Computed values

[r2SCAN meta-GGA] Sn5Pb3Si2 in Imm2, -1.5% biaxial strain in the (010) plane: maximum first-shell bond length around silicon = 2.721 angstrom, strain perpendicular to the (010) plane = 1.306 %
[r2SCAN meta-GGA] TaTi₃C₂Si₂ in Pmm2, no. 25, at 3 GPa: maximum first-shell bond length around silicon = 3.048 angstrom, dilatation ΔV/V = -1.763 %
[r2SCAN meta-GGA] ordered Sn₀.₅Ge₀.₁₂₅Si₀.₃₇₅ in Cm, no. 8, +1.6% biaxial strain in the (001) plane: maximum first-shell bond length around silicon = 2.698 angstrom, strain perpendicular to the (001) plane = -1.139 %
[r2SCAN meta-GGA] ordered Sn₀.₄Ge₀.₃Si₀.₃ in Imm2, no. 44, -3% biaxial strain in the (001) plane: maximum first-shell bond length around silicon = 2.565 angstrom, strain perpendicular to the (001) plane = 2.454 %
[HSE06 hybrid DFT] Si2CN4 in Aea2, -1.5% biaxial strain in the (010) plane: maximum first-shell bond length around silicon = 1.720 angstrom, strain perpendicular to the (010) plane = 0.561 %
[DFT (PBEsol)] Co₃GeSi in Cmcm, no. 63, -1.6% biaxial strain in the (001) plane: maximum first-shell bond length around silicon = 2.378 angstrom, strain perpendicular to the (001) plane = 1.369 %
[r2SCAN meta-GGA] ScHfAu₄Si₂ in Amm2, no. 38, -1.6% biaxial strain in the (001) plane: maximum first-shell bond length around silicon = 2.986 angstrom, strain perpendicular to the (001) plane = 1.641 %
[HSE06 hybrid DFT] Ca₃SiO in Imma, no. 74, +2% uniaxial strain along [100]: maximum first-shell bond length around silicon = 3.556 angstrom, mean transverse strain ε_trans = -0.327 %
[r2SCAN meta-GGA] LaRhSi₂ in Cmcm, no. 63, -1% uniaxial strain along [010]: maximum first-shell bond length around silicon = 2.498 angstrom, mean transverse strain ε_trans = 0.350 %
[r2SCAN meta-GGA] Pd₃Si₄ in C2/m, no. 12, +2% biaxial strain in the (001) plane: maximum first-shell bond length around silicon = 2.782 angstrom, strain perpendicular to the (001) plane = -1.991 %
[HSE06+D3] C₂Cl₁₆Si₆ in P-1, no. 2, at 4.5 GPa: maximum first-shell bond length around silicon = 2.013 angstrom, dilatation ΔV/V = -21.24 %